When the Fe-Cu compound FeCu3 in I4/mmm, no. 139 is calculated with PBEsol, the longitudinal sound speed in the polycrystalline material is 5.351 km s⁻¹, the isotropic aggregate VS is 2.685 km s⁻¹ and the elastic Debye temperature θD is 398.4 K.

We ran LDA on Hg2ZnS2Se in I4mm, no. 107 (using the Cd2ZnS2Se cell parameters) and found that its N(E) within ~0.2 eV of EF is 0.338 states/eV per atom.